Computed values

LDA with spin-orbit coupling, self-consistent gives HfMnP (Pnma, No. 62) a self-consistent anisotropy constant K in LDA of 0.12 MJ/m³.